DFT results

With transition-state theory on optB88-vdW//r2SCAN+rVV10 (no better than guessing on published processes), we obtain for the initial uptake of tetrakis(dimethylamido)hafnium after the inhibitor trimethoxy(propyl)silane (100 Pa; a full layer wherever it stays) on bare W(110) vs. hydroxylated m-ZrO2(-111), σ(μ-OH) = 4.5 nm⁻² (under 10 Pa of precursor) (remark: r2SCAN+rVV10 missed its lab check on sticking probabilities; first steps on ideal surfaces, not a film's selectivity; this approach missed its lab check on selectivity; uptake on ZrO2 may be too low) a log10 of the uptake rate ratio of W(110) to ZrO2 at 150 °C of 35.0.